Computed values

crystal  system  method  remark  lg(k/s⁻¹) per bond from Eyring theory at 80 °C and c(etchant) = 1 mol/L
aqueous cleavage of the Si-O bond of Si(CH2NH2)(OH)2-OSiH3 (a cluster model of a low-k film or a silane's monolayer) by OH⁻  3 further explicit waters, etchant at 1 mol/L, associative path  r²SCAN-D4/SMD//B3LYP-D4  this method missed its lab check; the change with temperature is unreliable  3.6